Calculated properties

crystal  symmetry  case  theory  calculated band gap [eV]
MgLi2SiTe4  I-42m  -2% uniaxial strain along [100]  r2SCAN0  3.07
ZrTi5N6  P-3m1  -  PBEsol+DMFT  0.00
molybdenum monoarsenide  Cmcm  -  revTPSS  0.00
Ag2 Ba1 S2 Si1 Te2  C2  -  r2SCAN+SOC  1.09
Ag2 Si1 Te3  Cm  -  r2SCAN+rVV10  0.00
Hf2 S3 Se3 V1  P3m1  on the lattice of VPt2S3Se3  HSE06  0.00
ordered Sn0.25Ge1.75C  P3m1  -  GFN1-xTB (tight binding)  0.00
Cl1 N3 Pb1  P21/m  +0.8% uniaxial strain along [001]  HISS  4.17
β-Y2Si2O7  C2/m  -0.75% biaxial strain in the (100) plane  HSE06  6.58
Nb3IrPt2  P4/mmm  -  HSE06  0.00
Cd2 Hg1 S3  Imm2  -  LDA  0.32
Bi1 Mo1 N3  Cmcm  on the lattice of YMoN3  AM05  0.17
Ga6 In2 S1 Se7  P3m1  -  r2SCAN+D4  1.18
K2 Li2 Te4 Zr1  C222  -  rev-vdW-DF2  1.33
strontium peroxide  P42/mnm  -  r²SCAN  4.09
K3 Nb1 O9 Ta2  P-3m1  -  r2SCAN+D3(BJ)-ATM  2.36